Simulation summary

PBEsol run on AgBi2S3Br(010) surface (#11), 8.0 Å film finished: average nearest-neighbor distance = 2.555 Å, slab thickness between the outermost nuclei = 6.795 Å, shortest interatomic contact = 2.377 Å
PBE run on PbSiC2(11-20) surface (#156), 6.8 Å film finished: average nearest-neighbor distance = 1.933 Å, slab thickness between the outermost nuclei = 5.422 Å, shortest interatomic contact = 1.793 Å
PBE run on LuZrSb(100) surface (#139), 8.5 Å film finished: average nearest-neighbor distance = 3.045 Å, slab thickness between the outermost nuclei = 6.720 Å, shortest interatomic contact = 2.994 Å
PBE run on TiHfCN (P4/mmm), (110) surface, 4.4 Å film finished: average nearest-neighbor distance = 2.135 Å, slab thickness between the outermost nuclei = 2.370 Å, shortest interatomic contact = 2.130 Å
PBE run on ordered Sn0.5Ge0.5(10-10) surface (#194), 7.1 Å film finished: average nearest-neighbor distance = 2.877 Å, slab thickness between the outermost nuclei = 5.830 Å, shortest interatomic contact = 2.869 Å
r2SCAN run on Co2NiSi6 (I4/mmm), (100) surface, 7.5 Å film finished: average nearest-neighbor distance = 2.293 Å, slab thickness between the outermost nuclei = 5.955 Å, shortest interatomic contact = 2.247 Å
PBEsol run on BaSrHgAs2(11-20) surface (#156), 9.2 Å film finished: average nearest-neighbor distance = 2.836 Å, slab thickness between the outermost nuclei = 7.939 Å, shortest interatomic contact = 2.504 Å
PBEsol run on InAlCTe(11-20) surface (#160), 7.7 Å film finished: average nearest-neighbor distance = 2.159 Å, slab thickness between the outermost nuclei = 6.562 Å, shortest interatomic contact = 1.885 Å
PBEsol run on WTiO4(001) surface (#14), 7.4 Å film finished: average nearest-neighbor distance = 1.888 Å, slab thickness between the outermost nuclei = 6.288 Å, shortest interatomic contact = 1.824 Å
PBEsol run on YScN2(110) surface (#123), 11.7 Å film finished: average nearest-neighbor distance = 2.259 Å, slab thickness between the outermost nuclei = 9.454 Å, shortest interatomic contact = 2.140 Å
LDA run on cobalt monoboride(001) surface (#62), 3.9 Å film finished: average nearest-neighbor distance = 1.845 Å, slab thickness between the outermost nuclei = 2.629 Å, shortest interatomic contact = 1.726 Å
PBEsol run on PNbS4 (I-4), (100) surface, 14.1 Å film (remark: doubtful: the cells may differ in a second way, such as a distortion that only some of them made, so their differences needn't come from the stated change) finished: average nearest-neighbor distance = 2.127 Å, slab thickness between the outermost nuclei = 17.40 Å, shortest interatomic contact = 1.921 Å
PBE run on fluorite-type PtAl2 (Fm-3m), (110) surface, 4.2 Å film finished: average nearest-neighbor distance = 2.488 Å, slab thickness between the outermost nuclei = 2.015 Å, shortest interatomic contact = 2.488 Å
PBE+D3(BJ) run on TiSSe (P3m1), sheet, 1 layer finished: average nearest-neighbor distance = 2.454 Å, thickness between the outermost atoms = 2.994 Å, cell parameter a = 3.425 Å
PBEsol run on TiTaCo2Si2(100) surface (#31), 5.5 Å film finished: average nearest-neighbor distance = 2.354 Å, slab thickness between the outermost nuclei = 3.968 Å, shortest interatomic contact = 2.258 Å
PBEsol run on iron monoaluminide(110) surface (#221), 6.0 Å film finished: average nearest-neighbor distance = 2.451 Å, slab thickness between the outermost nuclei = 4.268 Å, shortest interatomic contact = 2.434 Å
PBE run on cadmium indium selenide(101) surface (#121), 15.9 Å film finished: average nearest-neighbor distance = 2.593 Å, slab thickness between the outermost nuclei = 14.96 Å, shortest interatomic contact = 2.490 Å
PBEsol run on niobium(II) oxide(110) surface (#221), 6.9 Å film finished: average nearest-neighbor distance = 1.984 Å, slab thickness between the outermost nuclei = 5.583 Å, shortest interatomic contact = 1.945 Å
PBEsol run on zinc-blende ZnS (F-43m), (110) surface, 13.3 Å film finished: average nearest-neighbor distance = 2.287 Å, slab thickness between the outermost nuclei = 11.66 Å, shortest interatomic contact = 2.245 Å
rev-vdW-DF2 run on ordered Sn0.5Ge0.5Se0.75Te0.25 (#6), atomically thin sheet, 1 layer finished: average nearest-neighbor distance = 2.706 Å, thickness between the outermost atoms = 8.750 Å, cell parameter a = 4.168 Å, b-axis length = 4.322 Å
r²SCAN+D3(BJ) run on ordered W0.25Mo0.75S2 (#8), atomically thin sheet, 2 layers finished: average nearest-neighbor distance = 2.400 Å, thickness between the outermost atoms = 9.307 Å, average spacing between adjacent layers = 6.193 Å
PBE run on Pd3Zn(0001) surface (#194), 6.8 Å film finished: average nearest-neighbor distance = 2.730 Å, slab thickness between the outermost nuclei = 4.499 Å, shortest interatomic contact = 2.706 Å
PBE run on AuPS4(100) surface (#82), 13.1 Å film finished: average nearest-neighbor distance = 2.121 Å, slab thickness between the outermost nuclei = 11.96 Å, shortest interatomic contact = 2.061 Å
PBEsol run on YInAl2N4(11-20) surface (#160), 7.8 Å film finished: average nearest-neighbor distance = 2.043 Å, slab thickness between the outermost nuclei = 6.896 Å, shortest interatomic contact = 1.884 Å
PBE+D3(BJ) run on InGaS2 (P63mc), sheet, 1 layer finished: average nearest-neighbor distance = 2.444 Å, thickness between the outermost atoms = 4.950 Å, cell parameter a = 3.721 Å
PBEsol run on CoPt2Cu(110) surface (#47), 4.3 Å film finished: average nearest-neighbor distance = 2.533 Å, slab thickness between the outermost nuclei = 2.196 Å, shortest interatomic contact = 2.486 Å
PBE run on LaNi2SnSi (I4mm), (100) surface, 8.5 Å film finished: average nearest-neighbor distance = 2.436 Å, slab thickness between the outermost nuclei = 7.188 Å, shortest interatomic contact = 2.242 Å
r2SCAN run on CsAg3S2(100) surface (#12), 21.9 Å film finished: average nearest-neighbor distance = 2.661 Å, slab thickness between the outermost nuclei = 22.35 Å, shortest interatomic contact = 2.312 Å
r2SCAN run on SnGe4SeTe4 (R3m), (11-20) surface, 4.2 Å film finished: average nearest-neighbor distance = 2.732 Å, slab thickness between the outermost nuclei = 2.065 Å, shortest interatomic contact = 2.606 Å
PBEsol run on CuO (P42/mmc), (101) surface, 10.1 Å film finished: average nearest-neighbor distance = 1.874 Å, slab thickness between the outermost nuclei = 8.584 Å, shortest interatomic contact = 1.822 Å
PBEsol run on rutile-type iridium dioxide(001) surface, 6.3 Å film finished: average nearest-neighbor distance = 1.909 Å, slab thickness between the outermost nuclei = 4.825 Å, shortest interatomic contact = 1.884 Å
PBE run on CoNi2Al3(010) surface (#65), 12.3 Å film finished: average nearest-neighbor distance = 2.460 Å, slab thickness between the outermost nuclei = 10.33 Å, shortest interatomic contact = 2.419 Å